Calculated properties

With r²SCAN, we obtain for the (120) surface of CoRuSiP (Pmn21) (no spin) a work function of 4.9 eV.